First-principles data

r²SCAN predicts that the (11-20) surface of RbYS2 (space group R-3m) (8.2 Å film) has a mean NN distance of 2.806 Å, a height difference between the highest and lowest nuclei in the film of 6.718 Å and a minimum atomic pair distance r_min of 2.587 Å.
LDA predicts that the (112̄0) surface of CuPt-ordered InGaAs₂ (space group R3m, no. 160) (film thickness 4.2 Å) has an ionisation energy of 5.38 eV.
GGA-PBE gives Sn substituting for Nb in KNbF6 (space group P42/mcm) (1 in 4) a total spin magnetic moment of the cell of 1 Bohr magnetons and a largest atomic spin magnetic moment of 0.144 Bohr magnetons.
GGA-PBEsol predicts that a gallium substitutional on zinc (site 1 of 3) in Cd₃Zn₃S₅Te (space group P3m1, no. 156) (site fraction 1/9) has a ΔE_sub of 1.17 eV.